With GFN1-xTB (tight binding), we obtain for SnSi2 (space group Imma, orthorhombic) (at a pressure of 1 GPa) a cell volume per atom of 24.4 Å^3/atom.

Calculations on ordered Mg0.4Cd0.2Zn0.4Te (space group R3m, rhombohedral) with DFT (PBEsol) yield a ΔHf of -0.55 eV atom⁻¹.